Calculated properties

[r²SCAN] Mg₃MnO₄ (Pmmm, no. 47): heat of formation = -2.68 eV atom⁻¹
[r²SCAN] Ti₂GaC (R3m, no. 160), uniaxial strain ε = -1% along [11̄00]: volume = 13.5 Å3/atom
[optB86b-vdW] V₅Mo₃ (P4/mmm, no. 123), under uniaxial strain of +2.4% in the [001] direction, other dimensions fixed: N(E) within ~0.2 eV of E_F = 1.095 states/eV per atom
[PBEsol] HfFe₃PtNi (Pmm2, no. 25), at 2.5 GPa: unit cell dimension a = 2.735 Å, lattice parameter b = 3.521 Å, c lattice constant = 8.139 Å, D_calc = 12.71 g/cc, average nearest-neighbor distance ⟨d_NN⟩ = 2.515 Å, average distance from the Hf site to its 12 nearest neighbors = 2.724 Å